{"formula": "YAg5", "sg": "F-43m", "case": "indium dopant on a silver site (6-fold site), 1 in 20", "xc": "DFT (PBEsol)", "density of states within about 0.4 eV of the Fermi level [states/eV per atom]": 0.459}
{"formula": "dihafnium sulfide (Hf2S)", "sg": "P63/mmc", "case": "molybdenum dopant on a hafnium site, 1 in 16", "xc": "LAK", "density of states within about 0.4 eV of the Fermi level [states/eV per atom]": 0.495}
{"formula": "ScHfPtPd", "sg": "F-43m", "xc": "r2SCAN-L", "density of states within about 0.4 eV of the Fermi level [states/eV per atom]": 0.832}
{"formula": "Zr4Nb2Fe3Zn3", "sg": "C2/m", "xc": "vdW-DF-C09", "density of states within about 0.4 eV of the Fermi level [states/eV per atom]": 0.772, "spin polarisation near the Fermi level [%]": 21.52, "largest spin moment on one atom [μB]": 1.242}